DFT results

- hexafluoroacetylacetone (enol) adsorbed on α-cristobalite SiO2(101) with 4.9 F per nm², non-dissociative adsorption, θ = 0.61 nm⁻²: ωB97M-V//r2SCAN+rVV10 (remark: not checked against measurements) adsorption energy (negative if bound) -0.54 eV
- Si₂CN₄ in Aea2, No. 41, tantalum interstitial defect (Taᵢ): hybrid DFT (HSE06) shortest Ta–N separation, defect charge -3 2.00 Å
- the aqueous cleavage of the Ge-O bond of Ge(GeH3)2(OH)-OGeH3 (a cluster model of germanium's native oxide) by water, 3 further explicit waters, in pure water, direct path with no adduct: PBE0-D3(BJ)/SMD//B3LYP-D4 (remark: this method missed its lab check; the change with temperature is unreliable) log10 of the reaction rate per bond in 1/s from the Eyring equation for pure water at 80 °C -2.1, log10 of the reaction rate per bond in 1/s from the Eyring equation for pure water at 160 °C -1.1
- monoclinic ZrO₂(1̄11) hydroxylated to 4.5 bridging OH nm⁻², ordered monolayer of the aminosilane C14H16F17NSi (O-H* + R-SiMe2(NMe2) → O-SiMe2R* + HNMe2, R = 1H,1H,2H,2H-perfluorodecyl), packing density 2.25 molecules/nm², 1 per supercell: rev-vdW-DF2 (remark: this kind of calculation missed its lab check; such tilts were far too large) polar angle of the tail axis measured from the substrate normal 50 °